Computed values

- Pt$_4$S$_3$Se$_5$ (P3m1), +3% biaxial strain parallel to (0001): r2SCAN+D3(BJ) density of states within about 0.4 eV of the Fermi level 0.230 states/eV per atom, energy relative to the unstrained cell 20.40 meV/atom, mean in-plane stress, positive in tension 5.469 GPa
- Ge$_4$IrNi (P4/mmm): r2SCAN density of states within about 0.4 eV of the Fermi level 0.283 states/eV per atom, highest zone-centre vibration of the computed cell 238.8 cm⁻¹
- AgAlNi$_2$ (Fmmm): LDA density of states within about 0.4 eV of the Fermi level 0.429 states/eV per atom
- Nb8Ni3Ru (C2/m), -3% biaxial strain in the (001) plane, other dimensions held: optB88-vdW density of states within about 0.4 eV of the Fermi level 0.938 states/eV per atom
- MoN$_4$Nb$_3$Ti$_4$ (I4mm): BEEF-vdW density of states within about 0.4 eV of the Fermi level 0.602 states/eV per atom
- SeTeV$_4$ (Imma): HSE06+D3(BJ) density of states within about 0.4 eV of the Fermi level 0.539 states/eV per atom, energy of mixing from V2Se and V2Te in the P4/nmm structure 13.25 meV/atom
- IrSi (Pnma), on the lattice of NiSi: MS-B86bl density of states within about 0.4 eV of the Fermi level 0.448 states/eV per atom
- Cu$_4$Ga$_2$NiPt$_5$ (C2/m), pressure: 12 GPa: LDA density of states within about 0.4 eV of the Fermi level 0.418 states/eV per atom
- La$_2$PdSn (P4/mmm): vdW-DF-C09 density of states within about 0.4 eV of the Fermi level 0.874 states/eV per atom
- NbMo2AlC2 (P63/mmc): r2SCAN-L density of states within about 0.4 eV of the Fermi level 0.536 states/eV per atom
- VCo3Ga2 (Cmmm): PBEsol density of states within about 0.4 eV of the Fermi level 0.908 states/eV per atom, spin polarisation near the Fermi level 25.53 %, highest zone-centre vibration of the computed cell 300.6 cm⁻¹, largest spin moment on one atom 0.603 μB
- HfInLi$_2$Zn$_2$ (I4/mmm): HSE06 density of states within about 0.4 eV of the Fermi level 0.351 states/eV per atom
- Ti10PbSi (C2/m): r2SCAN density of states within about 0.4 eV of the Fermi level 1.137 states/eV per atom, highest zone-centre vibration of the computed cell 291.1 cm⁻¹, energy of mixing from Ti5Si and Ti5Pb in the Cmmm structure 25.42 meV/atom
- Mn$_6$Mo$_2$W (Fmmm): r2SCAN+rVV10 (remark: doubtful) density of states within about 0.4 eV of the Fermi level 0.846 states/eV per atom, spin polarisation near the Fermi level -36.93 %, largest spin moment on one atom 3.171 μB
- CuPd$_2$V (P4/mmm): r2SCAN density of states within about 0.4 eV of the Fermi level 0.827 states/eV per atom, highest zone-centre vibration of the computed cell 259.9 cm⁻¹
- BiIn$_6$Sb$_2$SeTe$_2$ (C2/m): r2SCAN density of states within about 0.4 eV of the Fermi level 0.344 states/eV per atom, highest zone-centre vibration of the computed cell 142.8 cm⁻¹
- CaEuSn4 (P2/m): LDA (VWN) density of states within about 0.4 eV of the Fermi level 0.879 states/eV per atom, spin polarisation near the Fermi level 81.51 %, largest spin moment on one atom 6.810 μB
- Nb4VCrC2N4 (Cm), -1.5% biaxial strain in the (100) plane: AM05 density of states within about 0.4 eV of the Fermi level 0.387 states/eV per atom
- LaN$_2$Ni (P4/mmm): LDA density of states within about 0.4 eV of the Fermi level 0.894 states/eV per atom
- Ge$_3$S$_2$Se$_6$Sn (Pm): rVV10 density of states within about 0.4 eV of the Fermi level 0.412 states/eV per atom
- Ca$_2$Co$_4$Ge$_4$LuY (C2/m): optB86b-vdW density of states within about 0.4 eV of the Fermi level 0.780 states/eV per atom
- AsFeNi (P-62m): HSE06 (remark: not the ground state) density of states within about 0.4 eV of the Fermi level 0.204 states/eV per atom, spin polarisation near the Fermi level 26.34 %, largest spin moment on one atom 3.378 μB
- In$_4$K$_3$Pb$_2$RbSn$_2$ (I4mm): PBEsol (remark: doubtful) density of states within about 0.4 eV of the Fermi level 0.261 states/eV per atom
- Mo$_6$NbW$_3$ (Amm2): r2SCAN+SOC density of states within about 0.4 eV of the Fermi level 0.476 states/eV per atom